At the r2SCAN level, near-interface oxygen vacancy in a-HfO2/a-SiO2 (d_int = 5.5 Å (in a-HfO2, from interface #1)) (remark: one site in one model; the same calculation in HSE06 missed its lab check) shows a transition level above valence band of amorphous HfO2 (+1/0) of 3.61 eV.